Computed values

[DFT-PBEsol] Sc4Te4Se (C2/m), I substituting for Te (5-fold site), 1 in 12: substitution energy = 0.28 eV
[LAK] K2BaPtO4 (I-4m2), substitutional Bi on the Pt site, substitution level 1/4 (remark: doubtful: it includes the strain energy of another functional's geometry): substitution energy = 0.38 eV